First-principles data

With PBEsol on HSE06 geometries, we obtain for Hf on Al's site next to Mg on Al's site in theta-Al2O3 (C2/m) (charge +1, spin 1/2, on the Al site with 6 O at a mean 1.93 Å and the Al site with 6 O at a mean 1.93 Å, about C1 symmetry, nucleus: Al with 4 O at 1.73 to 1.83 Å, 1.83 Å from the atom with the most spin) (remark: HSE06, which gave the structure, may spread the hole too far) a quadrupole coupling constant C<sub>Q</sub>(²⁷Al) of 7.92 MHz and an integrated spin magnetization in the atom's Voronoi volume of -0.002 electrons. With r²SCAN on HSE06 geometries, we obtain for the S–Zr complex (S<sub>N</sub>–Zr<sub>Al</sub>) in wurtzite AlN (P6<sub>3</sub>mc) (charge +1, spin 1/2, about Cs symmetry, nucleus: Al with 3 N at 1.85 to 1.86 Å and 1 S at 2.20 Å, 3.75 Å from the atom with the most spin, mean of 2 alike) a quadrupole coupling constant C<sub>Q</sub>(²⁷Al) of 12.0 MHz and an integrated spin magnetization in the atom's Voronoi volume of 0.007 electrons.